- PbGeSn₂Se₃Te (Amm2): rVV10 (remark: doubtful: the cell and its end members may not have kept one structure) Pb₂Sn₂Se₃Te–Ge₂Sn₂Se₃Te mixing energy (Amm2 endmembers as reference) -4.035 meV/atom
- Sn3Ge2Si7 (Cm): PET-MAD-S 1.6 (machine-learned potential) Hill-averaged shear modulus GH 39.83 GPa, E_Hill 100.1 GPa, Voigt-Reuss-Hill Poisson ratio ν_VRH 0.257, theoretical Vickers hardness (Hv, empirical model) 6.014 GPa
- (101̄0)-oriented SrMgAl₄ surface (P6/mmm), 8.0 Å slab: r²SCAN surface energy per unit area 1.00 J/m²
- Zr₅Ni₂ (P1̄): r²SCAN unit-cell parameter a 5.782 Å, unit-cell parameter b 6.297 Å, lattice parameter c 8.236 Å
- HfZrCS (P6̄m2): r²SCAN+SOC electronic density of states near the Fermi level (within about 0.4 eV) 0.210 states/eV per atom
- (0 1 0)-oriented Ti₃C₂O surface (C2/m), 4.5 Å slab: LDA (remark: doubtful: it includes the strain energy of another functional's geometry) surface energy per unit area 3.07 J/m²
- (112̄0)-oriented Ta₃C₂ surface (R3̄m), 10.9 Å slab: HSE06 calculated band-gap energy 0.00 eV
- (1 0 0)-oriented Sn₃O₄ surface (Pbam), 18.2 Å slab: vdW-DF-C09 electron affinity (EA) 4.38 eV
- SrCaScCuO₆ (F4̄3m): MS-PBEl volume 12.1 A^3/atom
- ordered ZnSe₀.₅Te₀.₅ (P3m1), substitutional Ga on the Zn site (next to 1 Se and 3 Te), substituted fraction x = 1/18: HSE06 (remark: doubtful: it includes the strain energy of another functional's geometry) substitutional energy 1.62 eV
- D019 TiCo₃ (P6₃/mmc): PBEsol+DMFT largest paramagnetic-state d-shell local moment at long times 0.299 Bohr magnetons, maximum instantaneous local moment of a d shell 1.619 Bohr magnetons, effective mass enhancement 1.488
- Hf4ZrSSe9 (P3m1): r²SCAN+D3(BJ) unit-cell parameter a 3.747 Å, lattice parameter c 30.83 Å